DFT results

With DFT-r2SCAN, we obtain for Ni$_7$SbAs$_2$ (I4/mmm) an electric field gradient V$_{zz}$ at Sb of -3.16 ×10²¹ V/m², an EFG asymmetry parameter η at the Sb site of 0.00, a Sb NQCC (absolute value) of 41.5 MHz, a max. NQR freq. (Sb) of 12.5 MHz, an electric field gradient V$_{zz}$ at As of 3.29 ×10²¹ V/m² and an EFG asymmetry parameter η at the As site of 0.00.
Calculations on CrGeSe$_3$ (R$\bar{3}$) with DFT-HSE06 yield a computed minimum direct band gap of 1.92 eV.
With DFT-r2SCAN, we obtain for NbV$_2$Mo$_6$ (P$\bar{1}$) an imaginary part of the interband dielectric function at 3 eV of 23 and an imaginary part of the interband dielectric function at 5 eV of 16.
Calculations on C13H15N3O2S (P-1) with r²SCAN+rVV10 yield a computed minimum direct band gap of 4.44 eV.
Calculations on AlSe (P-6m2) with r²SCAN+rVV10 yield a m$_e$* (DOS) of 2.1 m_e, an effective DOS N$_c$ (T = 300 K) of 7.5e+19 cm⁻³, a spacing of the two lowest CBs of 0.03 eV, a hole mass of 0.55 m_e, a hole density-of-states effective mass of 1.5 m_e and an effective density of states at the valence band edge at room temperature of 4.6e+19 cm⁻³.
Calculations on Cs$_3$PbPu$_2$O$_9$ (Cm) with DFT-r2SCAN yield a cell volume per atom of 19 Å3/atom.
With DFT-r2SCAN, we obtain for Y$_3$Pt$_4$Zn$_2$ (C2/m) a Fermi-level DOS projected onto Y 4d orbitals (per eV per Y atom) of 0.72, a Fermi-level DOS projected onto Pt 5d orbitals (per eV per Pt atom) of 0.18 and a Fermi-level DOS projected onto Zn 3d orbitals (per eV per Zn atom) of 0.009.
With DFT-r2SCAN, we obtain for LaCu2ZnAl (I-4m2) (remark: elastically unstable) an elastic stiffness constant C$_{11}$ of 119 GPa, an elastic stiffness constant C$_{12}$ of 55.3 GPa, an elastic stiffness constant C$_{13}$ of 80.1 GPa, an elastic stiffness constant C$_{33}$ of 100 GPa, an elastic stiffness constant C$_{44}$ of 40.7 GPa and an elastic stiffness constant C$_{66}$ of -5.9 GPa.
Calculations on Sc$_6$Sn$_2$P (P$\bar{6}$2m) with DFT-r2SCAN yield a Fermi-level DOS projected onto Sc 3d orbitals (per eV per Sc atom) of 1.05, a Fermi-level DOS projected onto Sn 5s orbitals (per eV per Sn atom) of 0.005, a Fermi-level DOS projected onto Sn 5p orbitals (per eV per Sn atom) of 0.18 and a Fermi-level DOS projected onto P 3p orbitals (per eV per P atom) of 0.050.
With DFT-r2SCAN, we obtain for Co$_2$Ni$_5$Pd$_2$ (C2/m) a DOS at the Fermi level of 0.84 per eV per atom.
With r²SCAN with spin–orbit coupling, we obtain for RbMnAcBr$_6$ (P$\bar{3}$1c) a MAE per unit volume of -0.015 MJ/m³ and a magnetocrystalline energy of -0.031 meV per magnetic atom.
With DFT-r2SCAN, we obtain for Ti$_2$MoNi (Fm$\bar{3}$m) a formation energy from the elements of -0.3 eV per atom.
With r²SCAN+U, we obtain for rutile CoF$_2$ a hole effective mass in the ab plane of 8.7 m_e and a hole effective mass along c of 7.7 m_e.
Calculations on Pd6Au3Zn (P21/m) with DFT-r2SCAN yield a first-neighbor distance r(Pd–Zn) of 2.62 Å, a first-neighbor distance r(Pd–Pd) of 2.71 Å and a first-neighbor distance r(Pd–Au) of 2.77 Å.
With DFT-r2SCAN, we obtain for Mg$_8$Pt (I4/mmm) a first-neighbor distance r(Mg–Pt) of 2.83 Å and a first-neighbor distance r(Mg–Mg) of 2.97 Å.
With r²SCAN+U, we obtain for LiCuCoF6 (P42nm) a first-neighbor distance r(Co–F) of 1.85 Å, a first-neighbor distance r(Cu–F) of 1.90 Å and a first-neighbor distance r(Li–F) of 1.93 Å.